First-principles data

Calculations on Li₂SO₃ (Cc) with DFT-LDA yield a static relative permittivity of 6.9.
Calculations on Al3GaP4 (Cm) (+2.4% uniaxial strain along [010]) with GGA-PBEsol yield a static relative permittivity of 11.3.
In experiments on unstrained LaScO3 (Pnma), the static permittivity is 30 (298 K). With GGA-PBEsol, we obtain for LaScO₃ (P6₃/mmc) (+3% strain along the [0001] axis, no transverse cell relaxation) a static relative permittivity of 21.2.
In the lab, LaYO3 (Pnma) shows a static permittivity of 29 (film, La2O3 and Y2O3 combined 1:1). With GGA-PBEsol, we obtain for LaYO₃ (P3m1) (at a pressure of 5 GPa) a static relative permittivity of 19.2.